crystal; symmetry; method; remark; shortest wavelength with anomalous dispersion in a waveguide [nm]
InAsS3; Cmc2_1, no. 36; MPB, on r²SCAN with the gap of HSE06; the shortest wavelength that was tried; 992
Ca2NbO4; Pbam, no. 55; MPB, on r²SCAN with the gap of HSE06; -; 991
Pb2TiO(AsO4)2; C2/c; MPB, on r²SCAN with the gap of HSE06; -; 716
KBaYB6O12; R3, no. 146; MPB, on r²SCAN with the gap of HSE06; -; 617
SrGeTeO6; P312, no. 149; MPB, on r²SCAN with the gap of HSE06; -; 605
Ag2MgGeTe4; I-42m, no. 121; MPB, on r²SCAN with the gap of HSE06; -; 1818
SrGa2As2; P2/m, no. 10; MPB, on r²SCAN+rVV10 with the gap of HSE06; the shortest wavelength that was tried; 1585
ordered Sn0.5Ge0.5O2; P3_121, no. 152; MPB, on r²SCAN with the gap of HSE06; -; 752